Simulation summary

A neutral Ag antisite on the In site (Ag_{In}) in Cu3Au-type Ag3In (In-rich limit, 32-atom supercell) was studied in PBEsol (remark: doubtful: it includes the strain energy of another functional's geometry), where its E_f equals -0.02 eV.
PdNi5(100) [C2/m, no. 12] (thickness t = 6.2 Å) was studied in EAM (force field), where its surface energy equals 1.72 J/m2.
Within revPBE, Sb substituting for Si (Sb_{Si}) (site 2 of 3) in ordered PdGe0.25Si0.75 [Pm, no. 6] (16.7% Sb-doped, at a (010) biaxial strain of -3% (ordered structure's axes)) is found to have an average DOS within approximately ±0.4 eV of the Fermi level of 0.299 states/eV per atom.
beta-LiAg(110) [Pm-3m, no. 221] (thickness t = 9.0 Å) was studied in revPBE, where its average DOS within approximately ±0.2 eV of the Fermi level equals 0.322 states/eV per atom.
Within r2SCAN, Hg substituting for Al (Hg_{Al}) in ScAlCl6 [R-3, no. 148] (1 in every 4 substituted) is found to have a total spin magnetic moment of the cell of 1 μ_B and a maximum spin magnetic moment on a single atom of 0.080 μ_B.
A two-dimensional crystal of 2H-molybdenum(IV) telluride (1 layer thick) was studied in rev-vdW-DF2, where its hole conductivity effective mass (directional harmonic mean) equals 0.701 m₀.
Within PBEsol, cubic disilver oxide(111) (thickness t = 10.9 Å) is found to have a calculated E_gap of 0.39 eV. When bulk Ag2O (Pn-3m) is measured, the band gap is 1.4 eV (direct, approximate).
Within PBE, a sheet of WSSe [P-3m1] (2 layers) (remark: doubtful: it includes the strain energy of another functional's geometry) is found to have a cleavage energy Ecl of -0.14 J/m2.